Calculated properties

PET-MAD-S 1.6 (machine-learned potential) run on Ta2TiC3 (Immm), (001) surface, 4.7 Å film finished: surface formation energy = 4.17 J/m2